First-principles data

With hybrid DFT (HSE06), we obtain for NaTiO(BO3) (Pnma) a calculated direct gap Eg^dir of 3.63 eV.
Calculations on AlSc2B6 (P6/mmm) with DFT (r2SCAN) yield a formation energy of -0.6 eV/atom.
Calculations on a N interstitial defect (N_{i}) in Ni8LaSrB2 (P6/mmm) with DFT (r2SCAN) yield a binding energy (BE) of one additional N atom of 0.17 eV, a V(host + one N atom) − V(host) of 8.5 Å³ and a M_tot(host cell + one N atom) − M_tot(host cell) of 0.00 μ_B.
Calculations on a (0001) slab of Ti2PTe2 (R-3m) with r2SCAN+D4 yield an E_surf of 0.1 J m⁻².